compound & system & method & remark & smallest-magnitude principal value of the ²⁷Al hyperfine tensor [MHz] & ²⁷Al principal hyperfine constant A$_{ii}$ (middle in magnitude) [MHz] & largest-magnitude principal component of A(²⁷Al) [MHz] \\
\hline
Al1 N1 & Zn–vacancy complex ($\mathrm{Zn_{Al}}$–$\mathrm{V_{N}}$), charge +1, spin 1/2, about Cs symmetry, nucleus: Al with 4 N at 1.84 to 1.90 Å, 3.14 Å from the atom with the most spin & HSE06 & the isotropic part lacks core polarization & 7.55 & 7.58 & 8.68 \\
α-Al$_2$O$_3$ & Tc on the Al site ($\mathrm{Tc_{Al}}$), charge 0, spin 1, about C1 symmetry, nucleus: Al with 6 O at 1.83 to 1.98 Å, 3.27 Å from the atom with the most spin & HSE06 & the isotropic part lacks core polarization & 6.34 & 6.56 & 9.01 \\